DFT results

[CCSD(T)//ωB97X-D3(BJ)] gas-phase dissociative ionization e⁻ + GeH3(iPr) → GeH2(iPr)⁺ + H + 2 e⁻ (remark: not checked against measurements): E_th (thermochemical, 0 K) = 10.72 eV